{"formula": "CH3CH2OH* dissociation to CH3CHOH* + H* on PF3/Ir(111) with 2.9 PF3 species/nm²", "case": "1.03 nm² cell", "xc": "r2SCAN+rVV10//rev-vdW-DF2", "remark": "not checked against measurements", "reaction energy with each species adsorbed separately [eV]": -0.34}
{"formula": "Ga adatom on Cu(111)", "xc": "transition-state theory on RPBE with r2SCAN+rVV10's prefactor", "remark": "the same calculation in r2SCAN+rVV10 missed its lab check on barriers; only a scale, as the barrier is under 3 kT", "k_hop per path along the easiest direction (T = 25 °C) [s⁻¹]": 3.2e+11, "k_hop per path along the easiest direction (T = 100 °C) [s⁻¹]": 4.4e+11, "k_hop per path along the easiest direction (T = 250 °C) [s⁻¹]": 6.1e+11, "k_hop per path along the easiest direction (T = 400 °C) [s⁻¹]": 7.4e+11}
{"formula": "gaseous YH(NMe2)2", "case": "name: bis(dimethylamido)hydridoyttrium", "xc": "r2SCAN-D4//ωB97X-D3(BJ)", "remark": "not checked against measurements", "vertical ionization energy [eV]": 7.12, "AIE [eV]": 6.93, "vertical electron affinity [eV]": 0.35, "EA (adiabatic) [eV]": 0.55, "VDE of the anion [eV]": 0.72}
{"formula": "Si3H8(ads) → SiH3SiH2(ads) + SiH3(ads) on Mo3Si(110) (Si termination, Si precoverage 8.9 nm⁻²)", "case": "1.35 nm² cell", "xc": "optB88-vdW//rev-vdW-DF2", "remark": "not checked against measurements", "reaction energy with each species adsorbed separately [eV]": -1.10}
{"formula": "4H-carborundum", "case": "silicon-site arsenic complexed with silicon-site vanadium, on the hexagonal site of Si and the quasi-cubic site of Si, net spin 0 μB at charge +2 and 1 μB at charge +1", "xc": "HISS", "remark": "the pair isn't bound at some charges; such values missed their lab check", "E(q = +2, Req of q = +1) − E(q = +2, Req of q = +2) [eV]": 0.38, "Huang–Rhys factor in charge state +2, starting from the geometry of charge state +1": 4.5, "effective phonon energy at charge +2, +2/+1 configuration coordinate [meV]": 76, "E(q = +1, Req of q = +2) − E(q = +1, Req of q = +1) [eV]": 0.39, "Huang–Rhys factor in charge state +1, starting from the geometry of charge state +2": 4.7, "effective phonon energy at charge +1, +2/+1 configuration coordinate [meV]": 75}
{"formula": "ordered Hf0.5Zr0.5O2", "sg": "P-1", "case": "manganese in an interstitial position (Mn_{i}), an ordered alloy, with the pure elements as reservoirs", "xc": "r2SCAN with HSE06 band edges", "remark": "a lower state may be missing; not checked against measurements", "formation energy with the Fermi level at midgap [eV]": 0.67, "defect charge state q (EF at midgap) [e]": 2}
{"formula": "alpha-Al2O3", "sg": "R-3c", "case": "C on O's site next to Ga on Al's site, charge +3, spin 1/2, about C1 symmetry, nucleus: O with 3 Al at 1.82 to 1.96 Å and 1 Ga at 1.91 Å, 2.69 Å from the atom with the most spin", "xc": "HSE", "integrated p spin density inside the atomic PAW sphere [electrons]": 0.030}
{"formula": "cubic ordered Mg0.25Zn0.75Se", "sg": "P-43m", "case": "arsenic in an interstitial position (As_{i}), an ordered alloy, in the growth that favours it most, with chemical potentials relative to the elements of 0 eV for As", "xc": "r2SCAN with HSE06 band edges", "remark": "a lower state may be missing; the guest may have taken a host atom's site; an unsure finite-size correction; not checked against measurements", "charge-state +3 formation energy (EF at the VB maximum) [eV]": 0.86}
{"formula": "gaseous ReMe", "case": "name: methylrhenium", "xc": "binary-encounter-Bethe (BEB) theory on G0W0 levels//ωB97X-D3(BJ)", "remark": "not checked against measurements", "⟨σ_ion v⟩ for Maxwellian electrons at kT_e = 2 eV [m³/s]": 1.3e-15, "⟨σ_ion v⟩ for Maxwellian electrons at kT_e = 3 eV [m³/s]": 6.6e-15, "⟨σ_ion v⟩ for Maxwellian electrons at kT_e = 5 eV [m³/s]": 2.8e-14, "⟨σ_ion v⟩ for Maxwellian electrons at kT_e = 10 eV [m³/s]": 1.1e-13}
{"formula": "α-cristobalite SiO2(101) with a single-silanol density of 4.9 nm⁻²", "case": "band of the antisymmetric C-H stretch of CH3 bonded to C (one mode per cell) at the reacting site after the step Hf-O-H* + ZnEt2 → Hf-O-ZnEt* + C2H6 (earlier: HfCl4 binds at O-H and loses Cl as HCl, then H2O replaces the grafted group's Cl with OH, releasing HCl (three times)), 1.6 nm² cell", "xc": "r2SCAN+rVV10", "remark": "not checked against measurements; the product may have lower forms", "IR intensity per cell with the field normal to the surface [km/mol]": 11}
{"formula": "aqueous Ge-Si scission with HF2⁻ as the etching species (Ge(OH)F2-SiH3 cluster for SiGe)", "case": "3 further explicit waters, etchant at 1 mol/L, associative path", "xc": "ωB97M-V/C-PCM//B3LYP-D4", "remark": "this method missed its lab check; ωB97M-V's barriers for Ge and SiGe are far above those from measured etch rates", "largest free energy barrier at 25 °C measured from the reactants or any preceding on- or off-pathway minimum [kJ/mol]": 150.1, "log10 of the per-bond transition state theory rate in s⁻¹ at 25 °C in 1 M etchant": -13.5}
{"formula": "bare (100) face of TiN", "case": "N atom (bonded to H and 2 C, and to Ti of the surface) of intact adsorbed HNEtMe, coverage 0.86 per nm²", "xc": "r2SCAN on r2SCAN+rVV10 geometries", "remark": "the hole is probably overscreened in this small cell", "N Bader charge (core-hole state, incl. hole charge) [e]": -1.26, "number of electrons gained by the adsorbate on core-hole formation from Bader analysis, which overestimates the charge transfer": 0.54}
{"formula": "orthorhombic TiSi (titanium monosilicide)", "sg": "Pnma", "case": "solute In atoms, rich limits set by the pure elements or spontaneous vacancies, ignoring other compounds", "xc": "PBEsol on r2SCAN geometries", "remark": "the same calculation in r2SCAN missed its lab check", "activation energy for Si-vacancy-mediated diffusion at equilibrium under Ti-rich conditions, referenced to the most stable site [eV]": 4.25, "equilibrium activation energy for diffusion by the Si vacancy mechanism, relative to its most stable site (Si-rich limit) [eV]": 5.96}
{"formula": "wurtzite gallium mononitride", "sg": "P6_3mc", "case": "gallium-site calcium complexed with nitrogen-site phosphorus (Ca_{Ga}–P_{N}), net spin 0 μB at charge +1 and 1 μB at charge 0, in a metastable form at charge 0", "xc": "HSE", "(+1/0) defect level above the top of the valence band [eV]": 1.21, "(+1/0) defect level below the bottom of the conduction band [eV]": 2.00}
{"formula": "a-HfO2 with 6.7 F/nm²", "case": "ligand transfer F* + AlCl3 → Cl* + AlFCl2, which hands Cl to a top Hf atom (originally bonded to 5 F and 1 O), 1.19 nm² cell", "xc": "r2SCAN+rVV10", "remark": "one patch of a glass that a learned potential made; the surface is metastable, as it has a lower form", "zero-point correction to the adsorption energy before reaction [eV]": 0.05, "reaction ZPE change, ΔZPE_rxn (separated products minus separated reactants) [eV]": 0.00}
{"formula": "elementary step CH3OH* ⟶ CH2OH* + H* on a Rh(211) surface precovered with hexafluoroacetylacetonate at 1.7 nm⁻²", "case": "1.78 nm² cell, hfac: hexafluoroacetylacetonate", "xc": "harmonic transition-state theory on r2SCAN+rVV10//rev-vdW-DF2", "remark": "the same calculation in rev-vdW-DF2 missed its lab check on clean surfaces' barriers; the layer has a lower arrangement that the search missed; the layer rearranges into a higher form than its reference, and a lower one may exist; the search may have missed a lower arrangement of the layer; any barrier to entering the layer is left out; the slab's lower magnetic state isn't used", "log10 of the reactive uptake coefficient at 300 °C, excluding site blocking by the layer": 0.0}